Computed values

| Compound | System | Functional | Mean bond length from Ta to the ligand's alcohol O [Å] | Average Ta–N(amine) bond length [Å] | Average Ta–O distance to the hydroxo ligands [Å] | no. of H-bonds donated to outer H₂O | Number of hydrogen bonds donated to the solute by outer-shell water molecules |
|---|---|---|---|---|---|---|---|
| aqueous [Ta(C6H12NO3)(OH)2] | octahedral, singlet, ligand bound by 3 alcohol O and 1 amine N; ligand, in any protonation state: triethanolamine | B3LYP-D4/C-PCM with 12 explicit outer waters | 1.993 | 2.374 | 1.932 | 2 | 6 |